[DD-r2SCANH with spin-orbit coupling] Mg4CdTe5 (P3m1): Eg^dir − Eg (DD-r2SCANH) = 0.00 eV
[r2SCAN+rVV10] PdN6O14(20-1) surface (No. 14): surface formation energy = 0.17 J/m^2
[r²SCAN] ZrAgZn(10-10) surface (No. 194): surface formation energy = 1.79 J/m^2
[r2SCAN+rVV10] Nb3Sb5O15(100) surface (No. 30) (remark: the crystal distorts in a learned potential): electron affinity (semilocal DFT) = 2.35 eV, semilocal IP = 4.36 eV
[r²SCAN] Nd5CSe4(001) surface (No. 87): r2SCAN-calculated energy of nondissociative adsorption of N2 = -0.86 eV
[r²SCAN] LaZn2Al2 (I4/mmm), (110) surface: surface formation energy = 1.31 J/m^2
[G0W0 with spin-orbit coupling] Sr2ZnSi2O7 (P-421m): calculated band gap = 7.08 eV
[r²SCAN] Ru4Rh3 (No. 164): average volume per atom = 13.6 Å³/atom
[HSE06] Nd2Sn2O7 (neodymium stannate) (No. 227) (remark: 4f levels left out): calculated Eg^dir = 4.44 eV; vs expt.: band gap 3.5 eV (pyrochlore)
[PBEsol] V2InC (No. 194): heat of formation = -0.43 eV/atom
[r2SCAN+rVV10] Mg2Sn2As3P (No. 5), hydrogen interstitial (H_i) (remark: may include the filling of a band): binding energy of a single interstitial H atom = -1.41 eV
[r²SCAN] LaPd3Pt2 (Cmmm), (221) surface: work function Φ = 4.09 eV
[r²SCAN] Ni3Si (trinickel silicide) (No. 221), boron interstitial (B_i): binding energy of a single interstitial B atom = -0.98 eV, volume change on inserting one B atom = 9.8 Å^3, total magnetic moment of the cell with one extra B atom relative to the pristine cell = 0.00 Bohr magnetons
[r²SCAN] Ba17GaCr12S36(2-10) surface (No. 1): surface formation energy = 0.57 J/m^2
[r²SCAN] Tl3BO3 (P63/m): electronic contribution to the dielectric constant from r2SCAN = 5.78
[r2SCAN+U+rVV10] ZrMoO4 (I41/amd): site magnetic moment (max.) = 1.30 Bohr magnetons, saturation magnetization = 0.37 T, energy of the lowest non-ferromagnetic order relative to the ferromagnetic state = 1 meV per magnetic atom